Simulation summary

Ir₈Te₅S₇ (P1) (-1.2% isotropic strain within the (001) plane) was studied in PBEsol, where its average volume per atom equals 18.1 Å³/atom. SrPbH₂O₂ClBr (P3m1) ([112̄0] axis strained uniaxially by +1.6%) was studied in B1WC, where its theoretical E_g^dir equals 4.743 eV. Within PBEsol, Zr₂CrMnFe₂ (Cmcm) is found to have a density of 7.975 g cm⁻³, an average nearest-neighbor distance of 2.554 Å, an a-axis length of 4.972 Å, a cell length b of 8.609 Å, a lattice parameter c of 7.804 Å and an average of the 12 shortest interatomic distances from the Fe site of 2.666 Å. Mg4SSe2Te (R3m) was studied in HSE06, where its theoretical E_g^dir equals 2.322 eV.